periclase (MgO), N_O-Vac_Mg, charge -2, spin 1/2, about C4v symmetry, nucleus: Mg with 5 O at 2.05 to 2.18 Å and 1 N at 2.09 Å, 2.09 Å from the atom with the most spin, mean of 4 alike by PBEsol on HSE06 geometries => e²qQ/h for ²⁵Mg -6.04 MHz, atomic spin population (Voronoi partitioning) -0.001 electrons